Computed values

Co₉TiVW (R3m, No. 160); DFT-PBEsol; atomic volume: 10.8 A^3/atom
B₄CrFeNb₄ (P4/m, No. 83); DFT-PBEsol; atomic volume: 11.1 A^3/atom